Within HSE06 on r2SCAN geometries, a Zn atom (with a share of the trapped electrons; neighbours O at 1.97, 1.97 and 2.01 Å; nearest metal Zn at 2.51 Å; 5.08 Å from the defect) at an O vacancy holding one H (charge -1; as H on metal; the missing O was bonded to 4 Zn; nearest metals Zn at 1.8 Å, Zn at 1.8 Å, Zn at 2.2 Å, Zn at 2.7 Å and Zn at 3.3 Å) in amorphous Ga-Zn oxide (Ga:Zn = 1:5) (remark: such values missed their lab check; a learned potential made the glass; metals trap two of the electrons, and in HSE06 such forms are almost never as stable as charge +1; the sign means little, as η is near 1) is found to have a ⁶⁷Zn quadrupole coupling constant (C_Q) of 10.1 MHz and an electric field gradient asymmetry parameter of 0.90. Within rev-vdW-DF2, an ordered monolayer of the carboxylic acid C19H38O2 (R-COOH → RCOO* + H*, R = octadecyl, H* on a surface anion) on bare anatase TiO2(101) (2.58 molecules per nm², 1 per cell) (remark: this kind of calculation missed its lab check; such changes were mostly too negative) is found to have a work function shift ΔΦ on coating (vacuum-level step, excluding band bending) of -1.08 eV. polar orthorhombic (Pca21) Hf0.5Zr0.5O2 with Gd on 6.25% of the cation sites, Ge on 3.12% of the cation sites and compensating vacancies on 1.56% of the O sites (stress-free, one quasi-random Zr15Hf14Gd2GeO63 cell, uniform polarization reversal with oxygen crossing the cation planes, through Pbcm) was studied in DFT (PBEsol) (remark: not checked against measurements), where its polarization switching barrier equals 138.2 meV per formula unit, its ΔE(reversed − initial), same dopant site occupancy equals 8.6 meV per formula unit and its ½ΔP on switching, c-axis component equals 69.0 μC/cm². Within detailed balance with unit sticking on optB88-vdW//rev-vdW-DF2, CHCOH adsorbed on Ni(111) (remark: the same calculation in rev-vdW-DF2 missed its lab check on binding energies) is found to have a lg(k$_{des}$/s⁻¹) at T = 200 °C of -14.8, a lg(k$_{des}$/s⁻¹) at T = 300 °C of -9.1 and a lg(k$_{des}$/s⁻¹) at T = 400 °C of -5.2. Within DFT (r2SCAN), Cl occupying the oxygen site in amorphous 2:1:1 In-Ga-Zn oxide (O position, pre-defect bond distances (Å): 1.87 (Ga), 2.00 (Zn), 2.06 (In), 2.09 (Zn), E$_C$ − E$_F$ = 0, ref. ½Cl$_2$ and ½O$_2$) (remark: a learned potential made the glass; not checked against measurements; one site in one model; may include the glass's own relaxation; in a larger cell the conduction band may take its electrons) is found to have a defect formation energy, q = -1 of 3.83 eV. substitutional Mn on the Al site at the Σ3 (111)[1$\bar{1}$0] symmetric tilt grain boundary of CsCl-type IrAl (0.62 nm² per solute atom) was studied in DFT (r2SCAN) (remark: not checked against measurements; the fracture surfaces are metastable), where its Rice-Wang change in work of separation per solute atom, solute at its most stable site on either fracture surface (negative if embrittling) equals 0.28 eV, its change in work of separation per unit area (solute at its most stable site on either fracture surface) equals 0.07 J/m^2 and its segregation energy at the free surface for the solute in its preferred site on either fracture surface, zero at a substitutional site in bulk IrAl (negative = segregates) equals 0.21 eV. an isolated system of one neutral manganese atom and one neutral silver atom (positive sign corresponds to δ+ on Ag, lowest electronic state obtained) was studied in scalar-relativistic r2SCAN, where its dipole moment with the atoms 2 Å apart equals -0.89 D, its dipole moment with the atoms 2.2 Å apart equals -1.11 D and its dipole moment with the atoms 2.4 Å apart equals -1.35 D. gaseous SiH2(CF3)⁺ (singlet, rearranged, cation of: dihydrido(trifluoromethyl)silicon) was studied in ωB97X-D3(BJ), where its minimum Si-H distance equals 1.466 Å and its silicon–carbon distance equals 2.015 Å.